formula; case; theory; remark; energy relative to the wurtzite-type (B4) structure [meV per formula unit]
rock-salt AlN co-doped with 25 at.% Ca and 12.5 at.% Ta (cation basis); stress-free, one quasi-random Al30Ca12Ta6N48 cell; DFT (LDA); the same calculation in r2SCAN+rVV10 missed its lab check; 107.4
cubic rocksalt (B1) AlN with 33.3% gallium substitution on the cation sublattice; stress-free, one quasi-random Al32Ga16N48 cell; DFT (r2SCAN); the same calculation in r2SCAN+rVV10 missed its lab check; 586.0
halite-structured AlN with a cation-site Zn occupancy of 12.5% and compensating nitrogen vacancies making up 4.17% of the N sublattice; stress-free, one quasi-random Al42Zn6N46 cell; r²SCAN+rVV10; this method missed its lab check; 329.0
layered hexagonal (held flat) GaN with Yb on 8.33% of the cation sites; stress-free, one quasi-random Ga44Yb4N48 cell; r²SCAN+rVV10; not checked against measurements; 415.4